Hf3NiSi4 (hafnium nickel silicide) (space group Pm, monoclinic), at 7.5 GPa; DFT-LDA; density of states at the Fermi level 0.471 states/eV per atom
WMoO4 (tungsten molybdenum oxide) (space group Cmmm, orthorhombic), -1.5% uniaxial strain parallel to [010]; DFT (PBE); density of states at the Fermi level 0.315 states/eV per atom; energy relative to the unstrained cell 4.878 meV/atom; uniaxial stress, positive in tension -9.232 GPa
Ru-Rh compound RuRh (space group P2/m, monoclinic), +0.75% (010) biaxial strain; rev-vdW-DF2; density of states at the Fermi level 1.120 states/eV per atom
Cu5NiSn2 (space group Amm2), at 10 GPa; RPBE; density of states at the Fermi level 0.367 states/eV per atom